DFT results

formula & space group & functional & remark & E$_{f}$ [eV per atom] \\
\hline
AlHCl & I4/mmm & DFT-LDA & - & -0.35 \\
RbHCl2 & I4/mcm & r2SCAN meta-GGA & - & -1.45 \\
TiW2 & Cmme & HSE06 hybrid DFT & doubtful: it includes the strain energy of another functional's geometry & 0.05 \\
GaScAg & P6$_{3}$/mmc & r²SCAN+D3(BJ)-ATM & - & -0.37 \\
VMn$_{2}$O$_{4}$ & C2/m & r2SCAN meta-GGA & not the ground state & -2.17 \\
BaLi$_{4}$Sb$_{2}$ & R$\bar{3}$m & DFT (PBEsol) & - & -0.80 \\
K$_{2}$RbAgOI$_{2}$ & I4mm & r2SCAN meta-GGA & - & -1.26 \\
Co$_{2}$MgB$_{2}$ & I4/mmm & DFT-LDA & - & -0.40 \\
Zr$_{2}$Se & P$\bar{3}$m1 & DFT-LDA & - & -0.90 \\
Y5Te & P4/mmm & HSE06 hybrid DFT & doubtful: it includes the strain energy of another functional's geometry & -0.42 \\
Na$_{2}$H$_{6}$GeO$_{6}$ & R$\bar{3}$ & DFT (PBEsol) & - & -1.40 \\
RhNaSe$_{2}$ & R3m & rSCAN & doubtful: it includes the strain energy of another functional's geometry & -0.74 \\